Simulation summary

At the r2SCAN+rVV10 on rescaled r2SCAN geometries level, Br<sub>i</sub> in zirconium mononitride (Fm-3m, cubic) (Br pushes one N aside and takes its lattice position, Br<sub>2</sub> atmosphere at 1 bar, barring compound formation) (remark: not checked against measurements; the small cell strains the interstitial, raising its energy) shows a log10 of the solubility in Br atoms per host atom (100 °C) of -123.4, a log10 of the solubility in Br atoms per host atom (400 °C) of -70.4 and a log10 of the solubility in Br atoms per host atom (800 °C) of -45.8.
According to PBEsol on rescaled RPBE geometries, Br<sub>i</sub> in nickel (Fm-3m, cubic) (ferromagnetic state, in equilibrium with 1 bar HBr and 1 bar H<sub>2</sub>, in the absence of compound formation) (remark: not checked against measurements; the small cell strains the interstitial, raising its energy) has a log10 of the solubility in Br atoms per host atom (100 °C) of -94.6, a log10 of the solubility in Br atoms per host atom (400 °C) of -54.5 and a log10 of the solubility in Br atoms per host atom (800 °C) of -35.7.
According to r2SCAN+rVV10 on rescaled r2SCAN geometries, Br trapped at a vacancy in platinum (Fm-3m, cubic) (exposed to Br<sub>2</sub> gas at 1 bar, equilibrium vacancy population, compound formation suppressed) (remark: not checked against measurements; run without spin, though r2SCAN would give the crystal moments) has a log10 of the solubility in Br atoms per host atom (100 °C) of -40.4, a log10 of the solubility in Br atoms per host atom (400 °C) of -23.8 and a log10 of the solubility in Br atoms per host atom (800 °C) of -16.1.
At the r2SCAN+rVV10 on rescaled r2SCAN geometries level, Br<sub>i</sub> in ruthenium aluminide (Pm-3m, cubic) (1 bar Br<sub>2</sub> atmosphere, in the absence of compound formation) (remark: not checked against measurements; the small cell strains the interstitial, raising its energy) shows a log10 of the solubility in Br atoms per host atom (100 °C) of -97.9, a log10 of the solubility in Br atoms per host atom (400 °C) of -56.5 and a log10 of the solubility in Br atoms per host atom (800 °C) of -37.3.